Calculated properties

GaTe, 2D slab / HSE06 / theoretical widest gap in the density of states around E_F 2.312 eV / theoretical electronic gap between occupied and empty levels 2.312 eV
Ga₂AlInO₆ (space group #8) / r2SCAN+D3(BJ) / theoretical widest gap in the density of states around E_F 2.780 eV / theoretical electronic gap between occupied and empty levels 2.780 eV